Calculated properties

## epsilon-bismuth oxide [No. 56], Pb dopant on a Bi site (Pb$_{\mathrm{Bi}}$), at the allowed chemical potentials that minimize its formation energy
r2SCAN with HSE06 band edges results
remark: further charges may be stable
formation energy with Fermi level at valence band top (charge +1): 0.33 eV
formation energy with Fermi level at valence band top (charge -1): 2.04 eV

## MgO [Fm-3m], S migration by the vacancy mechanism, rock-salt, on O's site, paired with a vacancy of O, charge +2
HSE06 results
migration barrier (in all three dimensions): 2.37 eV
top of the highest hop in which the guest moves: 1.91 eV

## BrCe$_3$S$_8$Si$_2$(20$\bar{1}$) surface [No. 15], S-terminated, with S, S and S beneath, from the bulk band edges
r²SCAN results
electron affinity: 4.7 eV

## Mn$_2$O$_7$PV(010) surface [No. 8], Mn-terminated, with O beneath
r2SCAN+U results
calculated gap at face: 1.61 eV

## zinc orthotitanate [No. 95], Al dopant on a Zn site (Al$_{\mathrm{Zn}}$), under growth conditions most conducive to the defect, on the 4a site at (0, 0.24, 0)
r2SCAN with HSE06 band edges results
remark: further charges may be stable
formation energy with Fermi level in mid gap: -1.04 eV

## α-uranyl hydroxide(001) surface, OH-terminated, with O beneath
r2SCAN+rVV10 results
outer atoms move out from slab middle (H): 0.09 Å
outer atoms move out from slab middle (O): 0.03 Å

## CaMgSi [Pnma], Co on Mg's site
r2SCAN with HSE06 band edges results
unpaired electrons (charge 0): 3
unpaired electrons (charge -1): 2

## vanadium dioxide(B) [No. 12], (001) surface, O-terminated, with V beneath
r²SCAN results
surface energy: 0.6 J/m²